First-principles data

LaLuTa2N4O2 (No. 42) by WC (remark: doubtful: it includes the strain energy of another functional's geometry) -> formation energy per atom -1.95 eV per atom